* GaS, 2D form: WC conduction band minimum below the vacuum level 3.81 eV
* PbGeCSi in R3m, substitutional N on the C site (NC), with 14.3% nitrogen: PBE electronic density of states near the Fermi level (within about 0.4 eV) 0.147 states/eV per atom
* Ni3PdSiGe3 in Pm: PBEsol E_form -0.43 eV/atom
* Cd2SSe in P-4m2, neutral Cd vacancy, 32-atom cell: optB86b-vdW (remark: doubtful: the moment doesn't fit the electron count, so bands are partly filled on this k-mesh) net magnetic moment of the simulation cell (spin only) 0.878 μB, largest on-site spin moment 0.130 μB
* BiBa3N in P6_3/mmc: PET-OMAD-S (machine-learned potential) E_form -0.85 eV/atom
* Cu6GaSn in P-6m2, neutral interstitial H (H_i), 24-site supercell, all Δμ = 0 relative to the elemental phases: r2SCAN E_f 0.58 eV
* NaLi3Sb2Nb2O12 in R3: PBE0 (remark: doubtful: it includes the strain energy of another functional's geometry) enthalpy of mixing ΔH_mix from the R3 end members Li2SbNbO6 and Na2SbNbO6 19.22 meV atom⁻¹
* LiV2O5 in Pnma: HSE06 calculated energy of the lowest unoccupied state relative to the highest occupied state 2.646 eV, largest on-site spin moment 0.985 μB
* TiWO4 (100) in I-4m2, d_slab = 7.8 Å: PBEsol electronic density of states near the Fermi level (within about 0.2 eV) 0.131 states/eV per atom
* Li3MgAg4 in Im-3m: PBE E_form -0.23 eV/atom
* SnSiO4 in C2221, Bi substituting for Sn, 1 in 4: HSE06 calculated largest energy gap near the Fermi level 2.076 eV, calculated energy of the lowest unoccupied state relative to the highest occupied state 1.766 eV, net magnetic moment of the simulation cell (spin only) 1 μB, largest on-site spin moment 0.285 μB
* Cd2ZnSeTe2 in P3m1, (11-20) surface, 6.6 Å film: PBEsol mean distance to the closest neighbouring atom 2.600 Å, slab thickness d between the centres of the outermost atoms 5.043 Å, closest atom–atom distance 2.575 Å